Calculated properties

the gas-phase dissociative ionization e⁻ + WO2F → WO2⁺ + F + 2 e⁻ by ωB97M-V//ωB97X-D3(BJ) (remark: not checked against measurements) -> reaction threshold energy from thermochemistry at 0 K 15.07 eV
gas-phase ion-pair formation e⁻ + AlH3(PMe3) → AlH2(PMe3)⁺ + H⁻ + e⁻ by r2SCAN-D4//ωB97X-D3(BJ) (remark: not checked against measurements) -> reaction threshold energy from thermochemistry at 0 K 8.15 eV
gas-phase dissociative electron attachment e⁻ + WCl5(OiPr) → WCl4(OiPr)⁻ + Cl by PBE0-D3(BJ)//ωB97X-D3(BJ) (remark: not checked against measurements) -> reaction threshold energy from thermochemistry at 0 K -0.33 eV
dissociative electron capture by gaseous PH(NH2) to form the PH⁻ anion and neutral NH2 by r2SCAN-D4//ωB97X-D3(BJ) (remark: not checked against measurements; a structure keeps a stray imaginary mode) -> reaction threshold energy from thermochemistry at 0 K 2.20 eV
the gas-phase dissociative electron attachment e⁻ + W(CO)4(N2) → W(CO)4⁻ + N2 by ωB97M-V//ωB97X-D3(BJ) (remark: not checked against measurements) -> reaction threshold energy from thermochemistry at 0 K -0.90 eV
gas-phase ion-pair dissociation e⁻ + C2F3Br → CFBrCF⁺ (rearranged) + F⁻ + e⁻, parent molecule: bromotrifluoroethylene by ωB97M-V//ωB97X-D3(BJ) (remark: not checked against measurements; a ground state's spin is unsure) -> reaction threshold energy from thermochemistry at 0 K 11.55 eV
reaction MoBr2(CO)(g) + e⁻ → MoBr(CO)⁻(g) + Br(g) by B2GP-PLYP-D3(BJ)//ωB97X-D3(BJ) (remark: not checked against measurements) -> reaction threshold energy from thermochemistry at 0 K 1.64 eV
gas-phase dissociative electron attachment e⁻ + Mo(NtBu)Me2 → MoMe2 + NtBu⁻ by PBE0-D3(BJ)//ωB97X-D3(BJ) (remark: not checked against measurements) -> reaction threshold energy from thermochemistry at 0 K 4.12 eV